Computed values

GeSiO4 in P2_1/c, no. 14, neutral O vacancy (V_O) (next to 1 Ge and 2 Si), 36-atom supercell | PBE+D3(BJ) | calculated largest eigenvalue gap in the neighborhood of the Fermi level 2.742 eV | calculated energy gap between occupied and unoccupied states 2.742 eV